First-principles data

## Rb4PtPdC4 (P-3m1, trigonal)
PET-OMat-S (machine-learned potential) results
lowest optical phonon at the zone centre (negative if imaginary): 31.49 cm⁻¹

## cadmium telluride, +1% biaxial strain in the (111) plane
PET-MAD-S 1.6+D3(BJ) (machine-learned potential) results
lowest optical phonon at the zone centre (negative if imaginary): 135.1 cm⁻¹

## WSeTe, sheet
PET-OMat-S (machine-learned potential) results
lowest optical phonon at the zone centre (negative if imaginary): 136.2 cm⁻¹

## zinc selenide (P6_3mc, hexagonal), on the lattice of ZnS
PET-OMat-S (machine-learned potential) results
lowest optical phonon at the zone centre (negative if imaginary): 31.21 cm⁻¹

## 4H-silicon carbide, +1.5% biaxial strain in the (0001) plane
GGA-PBE results
lowest optical phonon at the zone centre (negative if imaginary): 190.8 cm⁻¹

## TlGaAlSb3 (P3m1, trigonal)
PET-MAD-S 1.6 (machine-learned potential) results
lowest optical phonon at the zone centre (negative if imaginary): 26.83 cm⁻¹

## hcp cadmium (P6_3/mmc, hexagonal), -1.5% biaxial strain in the (0001) plane
PET-OMAD-S (machine-learned potential) results
lowest optical phonon at the zone centre (negative if imaginary): 36.70 cm⁻¹

## TiRuIrAl (P4mm, tetragonal), +3.6% biaxial strain in the (110) plane
MACE-MPA-0 (machine-learned potential) results
lowest optical phonon at the zone centre (negative if imaginary): 101.3 cm⁻¹

## cubic BaF2 (Fm-3m)
GGA-PBEsol results
lowest optical phonon at the zone centre (negative if imaginary): 185.8 cm⁻¹
mean electronic relative permittivity: 2.391
long-wavelength refractive index (mean over directions): 1.546
birefringence (extraordinary less ordinary index): 0.000
experiment: electronic permittivity = 2.15 (fluorite, 298 K), refractive index = 1.45

## RuPdNi2Si4 (Pm)
SevenNet-l3i5 (machine-learned potential) results
remark: doubtful: it relaxed to a cell whose proportions differ from the given one's by over 8%
lowest optical phonon at the zone centre (negative if imaginary): 103.2 cm⁻¹

## α-LiH2N, -1.5% biaxial strain in the (110) plane
r2SCAN meta-GGA results
lowest optical phonon at the zone centre (negative if imaginary): 108.5 cm⁻¹
mean electronic relative permittivity: 2.618
long-wavelength refractive index (mean over directions): 1.618

## LaTiSc2O6 (P-3m1, trigonal)
SevenNet-0 (machine-learned potential) results
lowest optical phonon at the zone centre (negative if imaginary): -135.1 cm⁻¹

## LiFeZr2O6 (Amm2, orthorhombic)
PET-OMat-S (machine-learned potential) results
remark: not the ground state
lowest optical phonon at the zone centre (negative if imaginary): -205.0 cm⁻¹

## L12 MgAg3 (Pm-3m, cubic)
GGA-PBEsol results
lowest optical phonon at the zone centre (negative if imaginary): 107.3 cm⁻¹

## CaCdF4 (P4/mmm)
GGA-PBEsol results
lowest optical phonon at the zone centre (negative if imaginary): 114.1 cm⁻¹

## Sn2PbSi (R3m, rhombohedral)
RPBE results
lowest optical phonon at the zone centre (negative if imaginary): 36.25 cm⁻¹